Simulation summary

## PdNi₂Sn₄ in R3̄m
HSE12 results
calculated E_g: 0.00 eV

## Zn₂SiO₄-III, +1% (010) biaxial strain, out-of-plane dimension fixed
HSE06 results
calculated E_g: 4.66 eV
observed: unstrained Zn2SiO4 (willemite, R-3): band gap = 5.4 eV

## Al₃P₂As in P3m1, at p = 1 GPa
LDA results
calculated E_g: 1.18 eV

## Sb₂O₅ in Fdd2, +2% (001) biaxial strain, out-of-plane dimension fixed
CAM-B3LYP+SOC results
calculated E_g: 5.33 eV
observed: Sb2O5 (phase not stated): band gap = 3.0 eV (anodic passive film on the metal)

## SrCa2As2 in P-3m1, -1.2% biaxial strain in the (0001) plane
r2SCANh results
calculated E_g: 2.45 eV

## ZrAgGa₂ in P4/mmm, at p = 1.5 GPa
HISS results
calculated E_g: 0.00 eV

## Ba₃Sr₃As₄P₂ in P6̄2m
HSE06 results
calculated E_g: 0.95 eV

## SrCa2Ga in P4mm
HSE06 results
calculated E_g: 0.00 eV